Computed values

- clean Cu(111) compared with amorphous SiO2 with an OH density of 4.1 nm⁻², initial uptake of pentakis(dimethylamido)tantalum after the inhibitor acetylacetone (enol) (100 Pa; a full layer wherever it stays), precursor at 10 Pa: transition-state theory on rev-vdW-DF2//r2SCAN+rVV10 (no better than guessing on published processes) (remark: this method missed its lab check on sticking probabilities; first steps on ideal surfaces, not a film's selectivity; one patch of a glass that a learned potential made; the slab has a lower form; this approach missed its lab check on selectivity; uptake on Cu(111) may be too high) log10 of the uptake selectivity for Cu(111) over SiO2 (ratio of rates) at 150 °C -0.9, log10 of the uptake selectivity for Cu(111) over SiO2 (ratio of rates) at 250 °C -1.8, log10 of the uptake selectivity for Cu(111) over SiO2 (ratio of rates) at 350 °C -2.3